At the r²SCAN level, Ba2AgSn3 [Fmmm, No. 69] shows an ε″ (interband, 0.5 eV) of 21, an ε″ (interband, 0.75 eV) of 18, an ε″ (interband, 1 eV) of 18, an ε″ (interband, 1.25 eV) of 13, an ε″ (interband, 1.5 eV) of 19 and an ε″ (interband, 2 eV) of 19.
According to r²SCAN+rVV10, IrBrCl2 [Cm, No. 8] has a nearest-neighbour bond length d(Ir–Cl) of 2.35 angstrom and a nearest-neighbour bond length d(Ir–Br) of 2.47 angstrom.
At the r²SCAN level, Ta2V4C3P3 [C2/c, No. 15] shows a CIE 1976 lightness of 76, a CIELAB a* of 1, a CIELAB b* of 3 and a colour coordinate C* (CIELAB) of 3.
According to r²SCAN+U+rVV10, CsKCoCl4 [P21/m, No. 11] has a hole effective mass along [010] of 6.6 m_e, a hole effective mass at 5° from the a axis of 16 m_e and an effective mass of holes at 5° to the ab-plane normal of 38 m_e.
At the r²SCAN+rVV10 level, Rb8I3Br4 [C2/m, No. 12] shows a Bader partial charge averaged over Rb sites of 0.80 e, a Bader partial charge averaged over I sites of -0.83 e and a Bader partial charge averaged over Br sites of -0.86 e.
According to r²SCAN, SrHo2CuO5 [Pnma, No. 62] has a nearest-neighbour bond length d(Cu–O) of 1.95 angstrom, a nearest-neighbour bond length d(Ho–O) of 2.25 angstrom and a nearest-neighbour bond length d(Sr–O) of 2.45 angstrom.
At the r²SCAN with spin–orbit coupling level, Sr2MnSbO6 [I4/m] shows a magnetocrystalline anisotropy constant of 0.88 MJ/m³, a magnetocrystalline energy of 0.69 meV per magnetic atom, a magnetic anisotropy field HK of 5.9 T, a magnetic hardness parameter of 2.82, an upper limit of the energy product of 28 kJ/m³ and a net spin magnetization of 0.37 T.
At the r²SCAN level, Ta5Mn [C2/m, No. 12] shows a reflectance at 450 nm of 55 %, a reflectance at 550 nm of 56 %, a reflectance at 633 nm of 57 % and a reflectance at 650 nm of 57 %.